| Formula | Functional | Remark | Result |
|---|---|---|---|
| amorphous Al15.3Ba9.7Si8.5La6.8O59.8 | r2SCAN meta-GGA | a learned potential made the glass | ε(0) 11.8 |
| amorphous silicon nitride (Si3N4) | r²SCAN with HSE06's shift | a learned potential made the glass | calculated Tauc band gap 4.43 eV; index of refraction at 633 nm 2.062 |
| amorphous Zr22.1Y10.5Si2.5O64.9 | r²SCAN with HSE06's shift | a learned potential made the glass | calculated Tauc band gap 5.21 eV; index of refraction at 633 nm 2.086 |
| amorphous Al83Si9Hf8 oxide | r²SCAN+rVV10 | a learned potential made the glass | density 3.768 g cm⁻³; Young's modulus of elasticity 155 GPa; mean coordination of the cations 4.74; average bond distance 1.832 Å; formation energy per atom (E_form) -3.24 eV per atom |
| amorphous Hf14.1Zr13.4Al6.9O65.5 | r2SCAN meta-GGA | a learned potential made the glass | ε(0) 18.9 |
| amorphous Si36.8O42.3N20.9 | r²SCAN with HSE06's shift | a learned potential made the glass | calculated Tauc band gap 5.16 eV; index of refraction at 633 nm 1.636 |
| amorphous Hf27La4.8Si2.4O65.9 | r²SCAN with HSE06's shift | a learned potential made the glass | calculated Tauc band gap 5.56 eV; index of refraction at 633 nm 2.037 |
| amorphous Sn21.5In11.3Ge2.5O64.8 | r2SCAN meta-GGA | a learned potential made the glass | ε(0) 15.4 |
| amorphous Si74Al26 oxynitride with 14% N | r2SCAN meta-GGA | a learned potential made the glass | ε(0) 4.70 |
| amorphous Si0.817N0.183:H (40 at.% H, mass density 1.806 g cm⁻³) | r²SCAN+rVV10 | a learned potential made the glass | Young's modulus of elasticity 50.1 GPa; average bond distance 2.164 Å; formation energy per atom (E_form) -0.0826 eV per atom; pressure 0.47 GPa |
| amorphous W76Mo24 | r2SCAN meta-GGA | a learned potential made the glass | density 16.51 g cm⁻³; average atomic coordination 13.0; average bond distance 2.890 Å; formation energy per atom (E_form) 0.377 eV per atom |
| amorphous Ta20.7Zr6.7Sc3O69.6 | r²SCAN with HSE06's shift | a learned potential made the glass | calculated Tauc band gap 4.73 eV; index of refraction at 633 nm 2.134 |
| amorphous Si:H (27 at.% H, mass density 1.958 g cm⁻³) | r²SCAN+rVV10 | a learned potential made the glass | Young's modulus of elasticity 68.9 GPa; average atomic coordination 3.98; average bond distance 2.348 Å; formation energy per atom (E_form) 0.208 eV per atom; pressure 0.61 GPa |
| amorphous Zr51Si49 oxynitride with 33% N | r²SCAN with HSE06's shift | a learned potential made the glass | calculated Tauc band gap 3.78 eV; index of refraction at 633 nm 2.106 |
| amorphous tin-germanium-antimony-selenium (13 at.% Sn, 18 at.% Ge, 6 at.% Sb and 63 at.% Se) | r²SCAN with HSE06's shift | a learned potential made the glass | index of refraction at 1550 nm 2.844 |
| amorphous SiC0.887 (mass density 2.670 g cm⁻³) | r²SCAN+rVV10 | a learned potential made the glass | Young's modulus of elasticity 251 GPa; average bond distance 1.961 Å; formation energy per atom (E_form) 0.198 eV per atom; pressure -12 GPa |
| amorphous germanium-arsenic-phosphorus-selenium (22 at.% Ge, 26 at.% As, 14 at.% P and 38 at.% Se) | r2SCAN meta-GGA | a learned potential made the glass | ε(0) 12.8 |
| amorphous Al37La37Hf26 oxide | r²SCAN with HSE06's shift | a learned potential made the glass | calculated Tauc band gap 5.79 eV; index of refraction at 633 nm 1.940 |
| amorphous Al56Hf44 oxide | r2SCAN meta-GGA | a learned potential made the glass | ε(0) 14.5 |
| amorphous La53Te47 oxide | r²SCAN+rVV10 | a learned potential made the glass | density 5.802 g cm⁻³; Young's modulus of elasticity 50.9 GPa; mean coordination of the cations 5.64; average bond distance 2.343 Å; formation energy per atom (E_form) -2.49 eV per atom |
| amorphous La16.8Ti10.8Nb7.3O65.1 | r2SCAN meta-GGA | a learned potential made the glass | ε(0) 24.0 |
| amorphous Si22.1Al10.6La5.7B2.5O32.5N26.6 | r2SCAN meta-GGA | a learned potential made the glass | ε(0) 10.1 |
| amorphous Sb52Te48 | r²SCAN+rVV10 | a learned potential made the glass | density 5.992 g cm⁻³; Young's modulus of elasticity 23.6 GPa; average atomic coordination 2.79; average bond distance 2.909 Å; formation energy per atom (E_form) 0.0300 eV per atom |
| amorphous Ta26.1Al1.8Zr1.5O70.7 | r²SCAN+rVV10 | a learned potential made the glass | density 7.413 g cm⁻³; Young's modulus of elasticity 97.8 GPa; mean coordination of the cations 5.71; average bond distance 1.964 Å; formation energy per atom (E_form) -3.06 eV per atom |
| amorphous Si0.493B0.288N0.219:H (27 at.% H, mass density 2.011 g cm⁻³) | r2SCAN meta-GGA | a learned potential made the glass | ε(0) 10.3 |
| amorphous Sb37Ge14S49 | r²SCAN with HSE06's shift | a learned potential made the glass | index of refraction at 1550 nm 3.329 |
| amorphous Si76Sc14Mg10 oxynitride with 15% N | r2SCAN meta-GGA | a learned potential made the glass | formation energy per atom (ΔEf) -2.678 eV per atom |
| amorphous Si19.1Sr10.3Al8.8O61.8 | r²SCAN with HSE06's shift | a learned potential made the glass | calculated Tauc band gap 6.10 eV; index of refraction at 633 nm 1.596 |
| amorphous C53H40Si7 at 1.927 g/cm³ | r²SCAN+rVV10 | a learned potential made the glass | Young's modulus of elasticity 112 GPa; average atomic coordination 3.44; average bond distance 1.590 Å; formation energy per atom (E_form) 0.168 eV per atom; pressure 6.0 GPa |
| amorphous Si20.2Ca10.3Zr6.2O63.2 | r2SCAN meta-GGA | a learned potential made the glass | ε(0) 9.15 |
| amorphous Zr36Si35Hf23Ti6 oxide | r2SCAN meta-GGA | a learned potential made the glass | ε(0) 12.8 |
| amorphous (Ti0.8Si0.2)O2 | r²SCAN+rVV10 | a learned potential made the glass | density 3.565 g cm⁻³; Young's modulus of elasticity 104 GPa; mean coordination of the cations 5.23; average bond distance 1.884 Å; formation energy per atom (E_form) -3.20 eV per atom |